Simulation summary

formula, symmetry, system, method, calculated widest band gap in the vicinity of the Fermi level [eV], calculated ε(lowest unoccupied) − ε(highest occupied) [eV]
Sr3BSbO3, #194, "P_Sb, 1 in 6", HSE06, 2.933, 2.933